1. monoclinic HfO2, complex formed by titanium incorporated on the hafnium sublattice and the nitrogen interstitial, total spin moment of 0 μB in the +1 charge state and 1 μB in the 0 charge state, with a metastable structure in the 0 charge state: HISS + one-dimensional multiphonon theory with HSE06 coupling (remark: one charge is never the lowest (negative U); other routes probably dominate; such values missed their lab check badly, and real capture can be far faster) direct non-radiative multiphonon capture cross-section for electrons at room temperature, defect initially in charge state +1 8.9e-21 cm²
2. B3 AlAs, hydrogen interstitial, overall spin moment 1 μB when the defect charge is 0, 0 μB when it is -1: HISS + one-dimensional multiphonon theory with HSE06 coupling (remark: one charge is never the lowest (negative U); from an extrapolated curve; other routes probably dominate; such values missed their lab check badly, and real capture can be far faster) hole-capture cross section of the -1 charge state at room temperature, direct multiphonon process 2e-17 cm²
3. rutile O2Ti, titanium monovacancy, total spin moment of 0 μB in the -2 charge state and 1 μB in the -3 charge state, with a metastable structure in the -3 charge state: r2SCAN + one-dimensional multiphonon theory with HSE06 coupling (remark: one charge is never the lowest (negative U); one charge would lose its carrier to a band; depends on the cell's size; such values missed their lab check badly, and real capture can be far faster) direct non-radiative multiphonon capture cross-section for electrons at room temperature, defect initially in charge state -2 1.2e-16 cm²
4. alpha-quartz SiO2 (P3221), P on Si's site next to Sn on Si's site, net spin 1 μB at charge 0 and 0 μB at charge -1, in a metastable form at charge -1: HISS + one-dimensional multiphonon theory with HSE06 coupling (remark: such values missed their lab check badly, and real capture can be far faster) direct non-radiative multiphonon capture cross-section for electrons at room temperature, defect initially in charge state 0 1.6e-16 cm²
5. alpha-Al2O3 (R-3c), rhenium incorporated on the aluminum sublattice, overall spin moment 2 μB when the defect charge is 0, 1 μB when it is -1: DD-r2SCAN + one-dimensional multiphonon theory with HSE06 coupling (remark: other routes probably dominate; such values missed their lab check badly, and real capture can be far faster) direct non-radiative multiphonon capture cross-section for electrons at room temperature, defect initially in charge state 0 5e-24 cm²
6. hexagonal La2O3 (P-3m1), C on La's site, net spin 0 μB at charge +1 and 1 μB at charge 0: HSE06 + one-dimensional multiphonon theory (remark: one charge is never the lowest (negative U); from an extrapolated curve; such values missed their lab check badly, and real capture can be far faster) direct non-radiative multiphonon capture cross-section for electrons at room temperature, defect initially in charge state +1 1.1e-14 cm², direct non-radiative multiphonon capture cross-section for electrons at 150 K, defect initially in charge state +1 5.9e-15 cm², direct non-radiative multiphonon capture cross-section for electrons at 450 K, defect initially in charge state +1 1.3e-14 cm², direct multiphonon electron capture coefficient at room temperature for the defect in charge state +1 1.2e-07 cm³/s, Eσ for electron capture near 300 K, initial charge state q = +1 0.02 eV
7. ZB InP, indium antisite on the phosphorus site, overall spin moment 2 μB when the defect charge is +2, 3 μB when it is +1: HISS + one-dimensional multiphonon theory with HSE06 coupling (remark: the spin is unsure; from an extrapolated curve; other routes probably dominate; such values missed their lab check badly, and real capture can be far faster) direct non-radiative multiphonon capture cross-section for electrons at room temperature, defect initially in charge state +2 7.5e-20 cm²
8. monoclinic O2Zr, palladium incorporated on the zirconium sublattice, total spin moment of 2 μB in the +2 charge state and 1 μB in the +1 charge state, with a metastable structure in the +2 charge state: HISS + one-dimensional multiphonon theory with HSE06 coupling (remark: the same atoms are lower as another defect; the host also self-traps holes; from an extrapolated curve; such values missed their lab check badly, and real capture can be far faster) hole-capture cross section of the +1 charge state at room temperature, direct multiphonon process 3.2e-17 cm²
9. rutile SnO2 (P42/mnm), Tc on Sn's site, net spin 1 μB at charge +2 and 2 μB at charge +1: HSE06 + one-dimensional multiphonon theory (remark: such values missed their lab check badly, and real capture can be far faster) hole-capture cross section of the +1 charge state at room temperature, direct multiphonon process 1.2e-18 cm², hole-capture cross section of the +1 charge state at 150 K, direct multiphonon process 1.3e-19 cm², hole-capture cross section of the +1 charge state at 450 K, direct multiphonon process 2.9e-18 cm², Cp (300 K, direct multiphonon capture, defect charge q = +1 before capture) 1.1e-11 cm³/s, activation energy of the hole capture cross section near 300 K for charge state +1 0.07 eV
10. 4H-CSi, complex formed by germanium incorporated on the silicon sublattice and sulfur incorporated on the carbon sublattice, on the hexagonal C and hexagonal Si sites, net moment 1 μB at charge +1 and 0 μB at charge 0: r2SCAN + one-dimensional multiphonon theory with HSE06 coupling (remark: the pair isn't bound at some charges; near or past the s-wave limit, so it only shows fast capture; such values missed their lab check badly, and real capture can be far faster) direct non-radiative multiphonon capture cross-section for electrons at room temperature, defect initially in charge state +1 3.1e-13 cm²
11. GaInO4Zn (P2/m), complex formed by tin incorporated on the gallium sublattice and a gallium monovacancy, cation-ordered structure, total magnetic moment 2 μB for q = 0 and 1 μB for q = -1: HISS + one-dimensional multiphonon theory with HSE06 coupling (remark: one charge is never the lowest (negative U); the spin is unsure; from an extrapolated curve; other routes probably dominate; such values missed their lab check badly, and real capture can be far faster) hole-capture cross section of the -1 charge state at room temperature, direct multiphonon process 3.3e-15 cm²
12. ordered Hf0.5Zr0.5O2 (Pc), carbon incorporated on the oxygen sublattice, O site, CN = 2 Hf + 2 Zr, ⟨d⟩ = 2.19 Å, M = 0 μB (q = +2) and 1 μB (q = +1), metastable geometry for q = +2: HISS + one-dimensional multiphonon theory with HSE06 coupling (remark: one charge is never the lowest (negative U); the host also self-traps holes; such values missed their lab check badly, and real capture can be far faster) hole-capture cross section of the +1 charge state at room temperature, direct multiphonon process 1.4e-23 cm²
13. wurtzite GaN, complex formed by lithium incorporated on the gallium sublattice and zinc incorporated on the gallium sublattice, overall spin moment 2 μB when the defect charge is +1, 1 μB when it is 0: HISS + one-dimensional multiphonon theory with HSE06 coupling (remark: such values missed their lab check badly, and real capture can be far faster) hole-capture cross section of the 0 charge state at room temperature, direct multiphonon process 1e-15 cm²
14. MgO (Fm-3m), Hf on Mg's site, net spin 1 μB at charge +1 and 2 μB at charge 0: HISS + one-dimensional multiphonon theory with HSE06 coupling (remark: the carrier changes its orbital on the way; from an extrapolated curve; other routes probably dominate; such values missed their lab check badly, and real capture can be far faster) direct non-radiative multiphonon capture cross-section for electrons at room temperature, defect initially in charge state +1 1.8e-18 cm²
15. beta-Ga2O3 (C2/m), K on Ga's site, on the Ga site with 6 O neighbours at a mean 2.00 Å, net spin 1 μB at charge -1 and 0 μB at charge -2: r2SCAN + one-dimensional multiphonon theory with HSE06 coupling (remark: one charge is never the lowest (negative U); the host also self-traps holes; from an extrapolated curve; near or past the s-wave limit, so it only shows fast capture; such values missed their lab check badly, and real capture can be far faster) hole-capture cross section of the -2 charge state at room temperature, direct multiphonon process 8.4e-14 cm²
16. O4SiZr (I41/amd), oxygen monovacancy, overall spin moment 1 μB when the defect charge is +1, 0 μB when it is 0: r2SCAN + one-dimensional multiphonon theory with HSE06 coupling (remark: one charge is never the lowest (negative U); other routes probably dominate; such values missed their lab check badly, and real capture can be far faster) direct non-radiative multiphonon capture cross-section for electrons at room temperature, defect initially in charge state +1 2.5e-19 cm², hole-capture cross section of the 0 charge state at room temperature, direct multiphonon process 7.7e-21 cm²